Calculated properties

According to PBE, AlB3P4 [P-43m] (uniaxial [111] strain of +0.5%) has a calculated band-gap energy of 0.9 eV.